Simulation summary

According to HSE12, NiZnAs in F-43m has a density of states within about 0.2 eV of the Fermi level of 0.294 states/eV per atom and a mean Fermi velocity of 10.18 10⁵ m/s.
According to DFT-LDA, Cu2ZnSnSe2Te2 in C2 ([001] axis strained uniaxially by +1.5%) has a density of states within about 0.2 eV of the Fermi level of 0.107 states/eV per atom.
At the r²SCAN level, Ni3AgCuGa3 in Pmm2 (+1.5% biaxial strain in the (100) plane) shows a density of states within about 0.2 eV of the Fermi level of 0.475 states/eV per atom, an energy relative to the unstrained cell of 3.413 meV/atom and a mean in-plane stress, positive in tension of 2.879 GPa.
According to r²SCAN, La2CoNiCu2Si4 in P4mm ((110) biaxial strain, ε = -1.5%) (remark: doubtful) has a density of states within about 0.2 eV of the Fermi level of 0.494 states/eV per atom.
According to optB86b-vdW, LaTiO3 in Imma has a density of states within about 0.2 eV of the Fermi level of 0.462 states/eV per atom.
According to HSE, In5PSb4 in Cmmm (at p = 2 GPa) has a density of states within about 0.2 eV of the Fermi level of 0.362 states/eV per atom.
According to HSE, NaIn2LaP2 in P-3m1 (fixed NaLi2LaP2 cell) has a density of states within about 0.2 eV of the Fermi level of 0.287 states/eV per atom.
At the HISS level, Ru2CoPt4Cu in P4/mmm shows a density of states within about 0.2 eV of the Fermi level of 0.369 states/eV per atom, a spin polarisation near the Fermi level of -30.22 % and a largest spin moment on one atom of 2.753 μB.
At the r²SCAN level, Ti2Zr2O in P4/mmm (+1.6% biaxial strain in the (110) plane, other dimensions held) shows a density of states within about 0.2 eV of the Fermi level of 0.993 states/eV per atom, an energy relative to the unstrained cell of 8.237 meV/atom and a mean in-plane stress, positive in tension of 4.977 GPa.
At the r²SCAN level, Zr2SiC in P63/mmc (+1% biaxial strain in the (0001) plane, other dimensions held) shows a density of states within about 0.2 eV of the Fermi level of 0.375 states/eV per atom, an energy relative to the unstrained cell of 3.590 meV/atom and a mean in-plane stress, positive in tension of 3.412 GPa.
According to rSCAN, Ti2Ta2Nb2C3 in C2/m has a density of states within about 0.2 eV of the Fermi level of 0.500 states/eV per atom.
At the vdW-DF3-opt2 level, Ru2N in I41/amd shows a density of states within about 0.2 eV of the Fermi level of 1.250 states/eV per atom.